First-principles data

According to RPBE, Zr3AsTe3(001) (P21/m, monoclinic) has a H adsorption energy (RPBE) of 0.47 eV.
According to the study of doping limits (r2SCAN, against HSE06's band edges), Li3HoP2 (P-3m1, trigonal) has a depth of the n-type pinning level below the bottom of the conduction band of -0.46 eV and a p-type Fermi level limit above Ev of -0.82 eV.
At the r2SCAN level, Zn2TaN3 (Cmc21) shows a volume per atom of 12.6 Å^3/atom.
At the the study of a defect (r2SCAN, against HSE06's band edges) level, a C interstitial defect (C_i) in Al2SiTe (I-42d, tetragonal) shows an E_f(defect) at EF = (EV + EC)/2 for the most favorable chemical potentials of 3.57 eV and a midgap interstitial formation energy E_form relative to the elemental phase of 2.97 eV.
At the r2SCAN level, HfSiO4 (I41/amd, tetragonal) shows a calculated Eg (direct) of 6.36 eV.
According to r2SCAN, La18Mn8GaSb36 (C2) has a formation energy of -0.92 eV/atom.
According to r2SCAN+rVV10, Ca(N3)2 (Fddd) has a calculated bandgap of 3.92 eV.
According to r2SCAN, AgZnInTe3(310) (C2221, orthorhombic) has an ionization energy of 5.33 eV.